Computed values

At the rev-vdW-DF2 with spin-orbit coupling level, bilayer α-In2Se3 with AbBcA BaCcB stacking (tetrahedral sides facing away from each other) (site order bottom to top, uppercase = anion, symmetric double-gate doping, T_el = 300 K, fixed ions, ΔV = V_vac(top) − V_vac(bottom), each extrapolated to the midplane of the outermost atoms) (remark: the same calculation in r2SCAN+rVV10 missed its lab check) shows a ΔV at n_h = 3×10¹³ cm⁻² of 20.7 mV, a ΔV at n_h = 1×10¹³ cm⁻² of 27.2 mV, a ΔV at n_h = 0.3×10¹³ cm⁻² of 30.7 mV, a potential step at zero carrier density of 32.6 mV, a potential step at an n-type carrier density of 0.3×10¹³ cm⁻² of 31.4 mV and a potential step at an n-type carrier density of 1×10¹³ cm⁻² of 28.2 mV.
According to HSE06 on r2SCAN geometries, interstitial N at the perfect screw dislocation in Si (Fd-3m) (Burgers vector 1/2⟨110⟩, line along ⟨110⟩, core structure: glide set, reconstructed with a double period, one defect per 15.4 Å of line) (remark: the same calculation in r2SCAN missed its lab check) has a dislocation binding energy for a Fermi level 0.22 eV above the valence band maximum, positive if attractive of 1.78 eV and a dislocation binding energy for a Fermi level 0.95 eV above the valence band maximum, positive if attractive of 2.05 eV.
According to LDA, Hf0.5Zr0.5O2:Mg (Pca2₁, 3.12% cation-site substitution, 1.56% of O sites vacant for charge balance) (relaxed lattice parameters and positions (zero stress), one Zr16Hf15MgO63 SQS, no configurational averaging) has a one third of the trace of the static dielectric tensor at fixed strain of 22.8, a static dielectric constant along the long a axis at fixed strain of 19.9, a clamped static relative permittivity along b of 24.5 and a static dielectric tensor component ε_33 at fixed strain, with 3 along the polar axis c of 24.0.
According to optB88-vdW//rev-vdW-DF2, CH3CH(CH3)CH3 adsorbed on Si-terminated tetragonal WSi2(112) (remark: the same calculation in rev-vdW-DF2 missed its lab check on binding energies) has a harmonic Gibbs free energy of adsorption at 10 Pa and 200 °C of 0.61 eV, a harmonic Gibbs free energy of adsorption at 10 Pa and 300 °C of 0.83 eV and a harmonic Gibbs free energy of adsorption at 10 Pa and 400 °C of 1.04 eV.